Formula; Symmetry; Case; Functional; Computed band gap [eV]
YRuB2O6; No. 148; -; hybrid DFT (HSE06); 2.51
PbMg2O4; Fd-3m; -; hybrid DFT (HSE06); 2.12
Cs3AsF7; No. 127; -; hybrid DFT (HSE06); 1.84
TiGe2N4; P-3m1; -; DFT (r2SCAN); 1.10
Cr4FeNaS8; No. 216; -; hybrid DFT (HSE06); 1.55
K2TlBi2F10; P4/mbm; -; hybrid DFT (HSE06); 2.39
strontium iodide (SrI2); No. 136; -; hybrid DFT (HSE06); 4.82
Y2Br3; C2/m; -; r2SCAN+rVV10; 0.82
Hf7Co6Cu2Sb8; Imm2; -; hybrid DFT (HSE06); 1.07
CuAgSrSiSe4; No. 82; -; DD-r2SCANH with spin-orbit coupling; 1.68
Y2MoO7; No. 14; no spin; r2SCAN+rVV10; 2.85
barium sulfate (BaSO4); No. 82; -; DFT (r2SCAN); 6.23